At the spin-polarized r2SCAN+rVV10 on geometries relaxed without spin level, a short-circuited metal-insulator-metal stack (metal: Pt(111), insulator: wurtzite Al0.67Sc0.33N(0001)) (8 cation planes thick, ordered alloy with zigzag chains of the rarer cation, fcc Pt strained to fit the film, abrupt single-domain model, polarized from bottom to top, with one added N atom in the layer of cation plane 7 from the bottom, one per 55 Å², neutral cell) (remark: not checked against measurements) shows a formation energy of the added N, relative to N2 at 0 K, uncorrected of 2.83 eV.

At the DFT-r2SCAN level, a Zn atom (bonded to 5 O; 2.77 Å from the defect) at an O vacancy (charge +2; the missing O was bonded to 2 Ga and 2 Zn; nearest metals Ga at 2.2 Å, Ga at 2.4 Å, Zn at 2.5 Å, Zn at 2.8 Å and Ga at 3.4 Å) in amorphous oxide of Ga and Zn in the atomic ratio 5:1 (remark: not checked against measurements; a learned potential made the glass; without the cell's charged background, about 0.2 eV higher per unit of positive charge; with the core hole its sign may differ) shows an initial-state Zn 1s core-level binding energy shift relative to the Zn average in the defect-free film of -0.02 eV and a Zn 1s binding energy shift without final-state effects, relative to the same atom in the absence of the defect of 0.00 eV.

At the TASK level, near-interface N vacancy in Al2O3/GaN(0001) (in the GaN, 4.1 Å away from interface 1 with Al2O3, gallium face (0001)) (remark: one site in one model; the same calculation in HSE06 missed its lab check) shows a thermodynamic charge-state transition energy (+1/0) from the valence band top of GaN of 2.52 eV and a thermodynamic charge-state transition energy (0/-1) from the valence band top of GaN of 2.56 eV.

According to PBEsol on r2SCAN geometries, substitutional Ti on the Ru site in amorphous Ru50Zr50 (mean of the per-site values) (remark: not checked against measurements; a learned potential made the glass; sites were chosen for an easy hop of the host's atom) has a migration energy for exchange with a neighbouring Ru vacancy of 1.28 eV.

At the r2SCAN+rVV10 level, a single N atom adsorbed on monolayer 1T-PtS2 (remark: the adatom is metastable, as it's lower once it enters or rearranges the surface) shows a minimum adatom–S distance in the ground-state adsorption geometry of 1.58 Å, a height above the topmost atom of the clean surface at the most stable adsorption site of 0.57 Å, a Bader charge at the preferred adsorption site of -1.03 e and a magnitude of the adatom's Hirshfeld magnetic moment (spin only) at the lowest-energy site of 0.52 Bohr magnetons.

At the LAK on r2SCAN geometries level, an In atom (bonded to 5 O; 3.66 Å from the defect) at an O vacancy with one H 4.3 Å away (charge +1; as H on metal; the missing O was bonded to 3 Ga and 1 Zn; the metals nearest to the vacant site are Ga at 2.1 Å, Zn at 2.2 Å, Ga at 2.4 Å, Ga at 2.5 Å and Ga at 3.1 Å) in InGaZnO4 in a low-density amorphous state at 5.53 g/cm³ (remark: such values missed their lab check, which had only other elements; a learned potential made the glass; the structure isn't a minimum in HSE06) shows a C_Q (e²qQ/h) of ¹¹⁵In of 324 MHz.

According to DFT (LDA), antipolar orthorhombic (Pbca) ZrO2 with La on 6.25% of the cation sites and compensating vacancies on 1.56% of the O sites (clamped to the polar phase's (001) plane at -2% biaxial strain, in its own lowest orientation, one quasi-random Zr30La2O63 cell) (remark: not checked against measurements) has a total energy difference with respect to the Pca2_1 ferroelectric film of -34.7 meV per formula unit.

At the RPBE//rev-vdW-DF2 level, HCOOH(a) → HCOO(a) + H(a) on the Rh(111) surface with a preadsorbed fluorine density of 9.9 atoms/nm² (cell cross-section 1.01 nm^2) (remark: the barrier may be too high, as the path starts above the reactants' lowest state; the clean surface's value is doubtful) shows a ΔE_a,app (covered − clean), with gas-phase reference states of 0.97 eV.

At the r2SCAN+rVV10 level, isolated Al_ad on Cu(110) (biaxial tension, ε = 3%) (remark: the adatom is metastable, as it's lower once it enters or rearranges the surface) shows a minimum adatom–Cu distance in the ground-state adsorption geometry of 2.38 Å, a height above the topmost atom of the clean surface at the most stable adsorption site of 1.15 Å, a Bader charge at the preferred adsorption site of 0.97 e and a magnitude of the adatom's Hirshfeld magnetic moment (spin only) at the lowest-energy site of 0.00 Bohr magnetons.

According to DFT-r2SCAN, MoSi2 (molybdenum disilicide) (P6222, hexagonal) (C40 crystal, shear plane (0001), shear direction [-12-10], cell otherwise free to relax) (remark: treated as a metal, though r2SCAN gives it a small gap) has a true shear stress at a shear strain of 19.8% of 26.4 GPa, a true shear stress at a shear strain of 20.6% of 26.7 GPa, a true shear stress at a shear strain of 21% of 26.8 GPa, a true shear stress at a shear strain of 21.4% of 26.2 GPa, a true shear stress at a shear strain of 21.9% of 17.2 GPa and a true shear stress at a shear strain of 22.8% of 14.9 GPa.

According to rev-vdW-DF2, SiH3SiH2 adsorbed on Si-terminated NbSi2(10-12) precovered with 3.9 N(CH3)2 per nm² (1.53 nm² cell) (remark: the surface itself rearranges; the layer rearranges into a higher form than its reference, and a lower one may exist; an adsorbed state may be short-lived) has a minimum Si-Si bond length between adsorbate and surface of 2.29 Å, a nearest surface Nb distance from adsorbate Si of 2.67 Å, a nearest surface Nb distance from adsorbate H of 1.86 Å, a d_max(Si-H) within the adsorbate of 1.80 Å and a Si–Si bond length in the adsorbate of 2.51 Å.

According to DFT-HSE06, In on Ga's site next to a vacancy of O in β-Ga2O3 (C2/m) (charge +1, spin 1/2, on the Ga site with 4 O at a mean 1.84 Å and the O site with 3 Ga at a mean 1.91 Å, about Cs symmetry, nucleus: Ga with 5 O at 1.90 to 2.03 Å, 3.31 Å from the atom with the most spin, mean of 2 alike) (remark: this charge is never the stable one; the isotropic part lacks core polarization) has an A_iso(⁶⁹Ga) of 48.4 MHz and an axial hyperfine coupling constant b of ⁶⁹Ga (with A∥ = a + 2b) of 7.92 MHz.

According to ωB97M-V/SMD//B3LYP-D4, the second transition state in the aqueous cleavage of the Si-Si bond of SiH2(OH)-SiH3 (a cluster model of silicon) by OH⁻ with N(CH3)4⁺ (3 further explicit waters, etchant at 1 mol/L, its parts already together, associative path; at this point: Si-Si breaks) has a WBI(Si–Si_leaving) of 0.33, an intrinsic atomic orbital partial charge on the central silicon atom of 1.26 e and a charge of the departing Si atom in the intrinsic atomic orbital basis of -0.22 e.

At the BEEF-vdW on rev-vdW-DF2 geometries level, an ordered monolayer of the carboxylic acid C8H8O2 (R-COOH → RCOO* + ½ H2, R = benzyl) on clean Ru(0001) (4.54 molecules per square nanometre, with 2 in the computational cell) (remark: not checked against measurements) shows a grafting energy per molecule from the vapour onto the ungrafted surface (favourable when negative) of -0.99 eV and a work function Φ of the uncoated substrate of 5.23 eV.

According to rev-vdW-DF2, SiH3Cl adsorbed at Ni/Si-terminated NiSi(111) with 1.3 nm⁻² of pre-adsorbed iPr-amd (1.54 nm² cell, iPr-amd: N,N'-diisopropylacetamidinate) (remark: this method missed its lab check on clean surfaces; an adsorbed state may be short-lived; the clean surface's cell may differ in width) has a change in adsorption energy relative to the clean surface (positive = weaker binding) of -0.13 eV.

According to HSE06-D3(BJ) on r2SCAN+rVV10 geometries, a bilayer of α-In2Se3-type In2S3 (fourfold side down) on α-In2Se3-type In2S3 (fourfold side up) midway between AcBbA BcCaB and AcBbA CaAbC stacking (biaxially strained by -4%, stacking written from the bottom layer up, anion sites capitalized) (remark: not checked against measurements; a layer's own planes slip at some shifts, so it may keep its form only by symmetry; sensitive to the layer spacing, which this method didn't relax) has an interlayer sliding energy measured from the AcBbA BcCaB registry of 21.78 meV per unit cell.

According to HSE06 on r2SCAN geometries, an O atom (bonded to 4 In; 3.25 Å from the defect) at an O vacancy holding two H (charge 0; as two H on metals; the missing O was bonded to 3 In; nearest metals In at 2.1 Å, In at 2.2 Å, In at 2.2 Å, In at 3.0 Å and In at 3.4 Å) in amorphous In-Ga-Zn-O (In:Ga:Zn = 4:1:1) (remark: such values missed their lab check; a learned potential made the glass) has a C_Q (e²qQ/h) of ¹⁷O of -3.30 MHz.

At the harmonic transition-state theory on rev-vdW-DF2 level, the reaction SiH2Cl2* → SiHCl2* + H* on Si-terminated MnP-type RhSi(011) (axes b < a < c) precovered with 4.4 CH2CHCH2 per nm² (cell cross-section 1.58 nm^2) (remark: this method missed its lab check on clean surfaces' barriers; the layer rearranges into a higher form than its reference, and a lower one may exist; DFT didn't follow the whole path) shows a log10(k_1/s⁻¹), forward step, T = 200 °C of -0.9, a log10(k_1/s⁻¹), forward step, T = 300 °C of 1.2, a log10(k_1/s⁻¹), forward step, T = 400 °C of 2.7, a log10(k_rev/s⁻¹) at 300 °C, per site at unit coverages of -1.4 and a log10 of the reactive sticking probability at 300 °C, assuming no blocking by the layer of -11.6.

According to LAK ΔSCF on r2SCAN geometries, a Ga atom (neighbours O at 1.89, 1.93, 1.97, 2.01 and 2.04 Å; nearest metal In at 3.01 Å) in amorphous In-Ga oxide (In:Ga = 1:1) (defect-free, quenched sample 7) (remark: not checked against measurements; a learned potential made the glass) has a Ga 2p core-level shift (CLS) from the mean Ga binding energy in the pristine film of -0.02 eV.

According to r2SCAN-D4/SMD//B3LYP-D4, the cleavage of the Zr–O bond by aqueous F⁻ in the Zr(OH)3-OZr(OH)3 cluster model of ZrO2 (plus 6 explicit H2O, etchant conc. 1 M, route beginning with attachment of the incoming group to the metal) (remark: this method missed its lab check; the metal has fewer neighbors than in many solids, so may react far more easily than its film; the metal may hold too few waters; ωB97M-V's barriers on metals are below measured ones; forms with a further bridge, which can be much lower, were left out) has a ΔG‡ at 25 °C (maximum rise in G from the reactants or any prior minimum) of 48.0 kJ mol⁻¹ and a log10 of the pseudo-first-order Eyring rate constant per bond in s⁻¹ at 25 °C and 1 mol/L etchant of 4.4.

At the PBE0-D3(BJ)//ωB97X-D3(BJ) level, the gas-phase dissociative electron attachment e⁻ + SbMe2(NiPr2) → SbMe2⁻ + NiPr2 (remark: not checked against measurements) shows a thermochemical threshold at 0 K of 1.30 eV.

According to harmonic transition-state theory on r2SCAN+rVV10//rev-vdW-DF2, dissociation of adsorbed Al(C2H5)F into Al(C2H5)* and F* on Al-terminated NiAl(100) (remark: the same calculation in rev-vdW-DF2 missed its lab check on barriers) has a log10(k_1/s⁻¹), forward step, T = 200 °C of 7.6, a log10(k_1/s⁻¹), forward step, T = 300 °C of 8.5, a log10(k_1/s⁻¹), forward step, T = 400 °C of 9.2 and a log10(k_rev/s⁻¹) at 300 °C, per site at unit coverages of 5.1.

According to RPBE ΔSCF on r2SCAN+rVV10 geometries, a surface Ag atom (bonded to 9 Ag, and to O of the adsorbate; level with the adsorbate-free surface's top heavy atom) beside the adsorbed product of the step MoO2Cl2 → MoO2Cl* + Cl* on clean Ag(111) (surface concentration Γ = 0.87 nm⁻²) (remark: its lab check passed, but had no case like this; the product may have lower forms) has an Ag 3d5/2 binding energy (referenced to the Fermi level, calibrated to one measured line) of 368.19 eV and an Ag 3d5/2 relative binding energy (substrate line set to zero) of -0.12 eV.

According to DFT-r2SCAN, GaSb (F-43m) (in shear on (110) along [001], other stresses relaxed) has a volumetric strain at a shear strain of 21% of 1.1 %, a volumetric strain at a shear strain of 24.5% of 1.6 %, a volumetric strain at a shear strain of 28% of 2.1 %, a volumetric strain at a shear strain of 29.5% of 2.3 % and a volumetric strain at a shear strain of 31.5% of 2.5 %.

According to r2SCAN on HSE06 geometries, the Hf–Mg complex (HfSi–MgSi) in quartz (silica) (P3221, trigonal) (charge -1, spin 1/2, about C1 symmetry, nucleus: Mg with 4 O at 1.83 to 2.03 Å, part of the defect, 2.03 Å from the atom with the most spin) (remark: HSE06, which gave the structure, may spread the hole too far; the isotropic part lacks core polarization) has a ²⁵Mg isotropic hyperfine coupling constant of 3.40 MHz and a ²⁵Mg axial hyperfine parameter b (A∥ = a + 2b) of -0.22 MHz.

According to rev-vdW-DF2, Mo(CH3C(CH2)(CH3)N)((CH3)3CN)(N(CH3)2)2 adsorbed on Si-terminated Mo5Si3(110) (remark: this method missed its lab check) has a formation energy w.r.t. Mo(s) + CH4(g) + NH3(g) + H2(g) of 8.38 eV.

At the DD-r2SCAN level, Rh in an interstitial position (Rh_i) in α-alumina (R-3c, rhombohedral) (most stable geometry for each charge state) (remark: not checked against measurements) shows an Ω_rel for q = +3 with E_F at the valence-band maximum of 17.6 Å^3, a defect relaxation volume in charge state +3 at E_F = E_CBM of 41.7 Å^3, a gradient of formation energy against tensile biaxial strain, (001) plane, charge +3, p-type limit (E_F at VBM) of 19 meV/% and a strain derivative of the defect formation energy under uniaxial tension along [100], charge state +3, Fermi level at the VBM of 7 meV/%.

At the DFT-HSE06 level, C on O's site in HfO2 (Pca21) (on the O site with 3 Hf neighbours at a mean 2.10 Å, net spin 0 μB at charge 0 and 1 μB at charge -1, in a metastable form at charge -1) (remark: a lower electronic state was found; from an extrapolated curve; such values missed their lab check) shows an E_rel (q = -1, from the q = 0 geometry) of 3.37 eV.

According to HISS, a Ti atom occupying an Y lattice site (TiY) in cubic yttrium oxide (Ia-3, cubic) (at the Y site with 6 O neighbors (average distance 2.28 Å), spin moment 1 μB in the +2 charge state and 0 μB in the +1 charge state, with the +1 charge state in a metastable structure) (remark: from an extrapolated curve; such barriers missed their lab check, and real ones can be far lower) has a non-radiative electron-capture barrier by Marcus theory, starting from charge state +2 of 2.43 eV.

At the LAK ΔSCF on r2SCAN geometries level, an O atom (neighbours Zn at 1.99 Å (which has 4 O), In at 2.12 Å (4 O), In at 2.19 Å (6 O), In at 2.29 Å (5 O); 2.43 Å from the defect) at an O vacancy holding one H (charge +1; as H on metal; the missing O was bonded to 4 In; nearest metals In at 2.1 Å, In at 2.2 Å, In at 2.4 Å, In at 2.7 Å and Zn at 3.0 Å) in amorphous In-Ga-Zn oxide (In:Ga:Zn = 2:1:3) (remark: not checked against measurements; a learned potential made the glass; without the cell's charged background, about 0.2 eV higher per unit of positive charge) shows an O 1s core-level shift (CLS) from the mean O binding energy in the pristine film of 0.39 eV.

According to DFT-r2SCAN, a free-standing (001) slab, 0.71 nm thick, of Os2Al3 (I4/mmm, tetragonal) (atomic layers: 5, termination: Al on Os (both surfaces), as-cut outer layer spacing: 1.26 Å) (remark: this method missed its lab check on elements' work functions) has a Φ of 3.35 eV.

According to RPBE ΔSCF on r2SCAN+rVV10 geometries, a surface Ta atom (bonded to 5 N, and to S of the adsorbate; 0.7 Å below the adsorbate-free surface's top heavy atom) beside intact adsorbed H2S on bare, distorted (100) surface of cubic TaN (surface concentration Γ = 0.65 nm⁻²) (remark: its lab check passed, but had no case like this; the thin slab distorts; the surface is metastable, as it has a lower form; the slab is probably too thin, so it may be 0.4 eV off; at best metastable, as a reacted form is lower) has a Ta 4f7/2 relative binding energy (substrate line set to zero) of -0.16 eV.